| compound | space group | functional | result |
|---|---|---|---|
| monoclinic BaGe3Se4 | Pm, #6 | r²SCAN + spin-orbit coupling | valence spin splitting 36 meV; valence spin splitting coefficient α 0.48 eV Å; conduction spin splitting 9 meV; conduction spin splitting coefficient α 0.36 eV Å |
| CaTe2F10 | C2/c | r²SCAN + spin-orbit coupling | valence spin splitting 0.00 meV; valence spin splitting coefficient α 0.00 eV Å; conduction spin splitting 0.00 meV; conduction spin splitting coefficient α 0.00 eV Å |
| C26H36N2O2 | P-1 | r²SCAN + spin-orbit coupling | valence spin splitting 0.00 meV; valence spin splitting coefficient α 0.00 eV Å; conduction spin splitting 0.00 meV; conduction spin splitting coefficient α 0.00 eV Å |
| hexagonal WTe2 | P-6m2, #187 | r²SCAN + spin-orbit coupling | valence spin splitting 46 meV; conduction spin splitting 34 meV |